DD-PBE0 run on low-density amorphous InGaZnO₄ (mass density 5.24 g/cm³) containing an H_i defect, Fermi level at the conduction band edge, relative to ½H₂ (remark: a learned potential made the glass; not checked against measurements; some of its traps are shallow in r2SCAN, and may ionise in a larger cell) finished: standard deviation of the formation energy over sites, charge state -1 = 0.45 eV